reduced-density amorphous InGaZnO₄ (ρ = 4.75 g cm⁻³), O atom (bonded to 1 In and 2 Zn; 3.10 Å from the defect) at an O vacancy with one H 3.0 Å away (charge -1; as H on metal; the missing O was bonded to 2 In and 1 Zn; the metals nearest to the vacant site are In at 1.4 Å, In at 2.4 Å, Zn at 2.6 Å, Ga at 3.1 Å and In at 3.7 Å) by r²SCAN (remark: not checked against measurements; a learned potential made the glass; metals trap two of the electrons, and in HSE06 such forms are almost never as stable as charge +1; without the cell's charged background, about 0.2 eV higher per unit of positive charge; with the core hole its sign may differ) => initial-state O 1s core-level binding energy shift relative to the O average in the defect-free film -1.15 eV, defect-induced initial-state shift in the O 1s binding energy of the same atom -0.47 eV
amorphous ternary oxide containing indium and gallium in a mole ratio of 2 to 1, O atom (of a hydroxyl; neighbours In at 2.19 Å (which has 6 O), In at 2.23 Å (6 O), Ga at 2.24 Å (6 O); H at 0.981 Å; 0.98 Å from the defect) at interstitial H (charge -1; as a hydroxyl; nearest metals Ga at 2.6 Å, In at 2.7 Å, In at 2.7 Å, In at 2.8 Å and Ga at 3.0 Å) by r²SCAN (remark: not checked against measurements; a learned potential made the glass; it may ionize in a larger cell; metals trap two of the electrons, and in HSE06 such forms are almost never as stable as charge +1; without the cell's charged background, about 0.2 eV higher per unit of positive charge; with the core hole its sign may differ) => initial-state O 1s core-level binding energy shift relative to the O average in the defect-free film 0.90 eV, defect-induced initial-state shift in the O 1s binding energy of the same atom 1.44 eV